Simulation summary

β-Ga2O3 (C2/m), nitrogen–nitrogen complex (N_O–N_O), q = +2, 3-fold coordinated O site, Ci symmetry / r2SCAN meta-GGA / N–N bond length at the defect 1.241 Å / total magnetic moment (spin contribution) 0 μB
bare Cu(100), N atom (in N2; bonded to N, and to Cu of the surface) of reacted N2O (split into N2 (on Cu) and O (on Cu)), coverage 0.99 per nm² / r²SCAN+rVV10 (remark: other products may be lower) / bond distance R(N–N) 1.10 Å / d(N–Cu_surf) 1.96 Å / Δz above the uppermost heavy atom of the adsorbate-free surface 2.1 Å